Crystal; System; Method; Remark; Result
gas-phase reaction Zn(iBu)Cl → ZnHCl + Me2C=CH2; -; ωB97M(2)//PBE0-D3(BJ); not checked against measurements; enthalpy of activation at 298 K (one step) 197.8 kJ/mol
gas-phase reaction SnH3(NEt2) → SnH2 + HNEt2; -; ωB97M(2)//PBE0-D3(BJ); not checked against measurements; enthalpy of activation at 298 K (one step) 186.1 kJ/mol
gas-phase reaction Ta(NtBu)(NMe2)3 + H2 → Ta(NtBu)H(NMe2)2 + HNMe2; -; ωB97M-V//PBE0-D3(BJ); not checked against measurements; "one-step barrier height in enthalpy at 298 K with respect to the free reactants 109.3 kJ/mol; one-step Gibbs free energy barrier at 298 K and 1 bar relative to the separated reactants 142 kJ/mol; one-step Gibbs free energy barrier at 500 K and 1 bar relative to the separated reactants 166 kJ/mol; one-step Gibbs free energy barrier at 700 K and 1 bar relative to the separated reactants 190 kJ/mol"
gas-phase reaction Mo(OEt)6 + NH3 → Mo(NH2)(OEt)5 + EtOH; -; r²SCAN-D4//PBE0-D3(BJ); "not checked against measurements; the barrier from the reactants' complex may be much higher"; one-step barrier height in enthalpy at 298 K with respect to the free reactants 87.9 kJ/mol
gas-phase reaction WHCl3 → WCl2 + HCl; -; r²SCAN-D4//PBE0-D3(BJ); "not checked against measurements; the products need a change of spin"; enthalpy of activation at 298 K (one step) 310.8 kJ/mol
gas-phase reaction MoOCl4 + Si(OH)(OSiH3)3 → Mo(OSi(OSiH3)3)(OH)Cl4; "second reactant: a molecular model of a lone silanol; surface modeled: silica"; PW6B95-D3(BJ)//ωB97X-D3(BJ) (ωB97X-V for some structures); not checked against measurements; enthalpy of activation at 298 K (singlet pathway, from separated reactants) 78.0 kJ/mol
gas-phase reaction HfCl3(OEt) → HfCl3(OH) + C2H4; -; CCSD(T)//PBE0-D3(BJ); not checked against measurements; enthalpy of activation at 298 K (one step) 261.3 kJ/mol
homogeneous gas reaction in which MoOF4 and Si2H6 swap ligands to yield MoH(O)F3 and SiH3SiH2F; -; ωB97M-V//ωB97X-D3(BJ) (ωB97X-V for some structures); not checked against measurements; enthalpy of activation at 298 K (singlet pathway, from separated reactants) 76.7 kJ/mol